With DFT-LDA, we obtain for a bilayer of GaSe-type GaInSe2 (Se-In-Ga-Se from the bottom) on SnSe2 in AbC AbbA stacking (stacking order: bottom → top, anions: uppercase, in-plane lattices: strained to match) (remark: not checked against measurements) a valence band maximum relative to the vacuum above of -5.690 eV and a conduction band minimum relative to the vacuum above of -5.122 eV.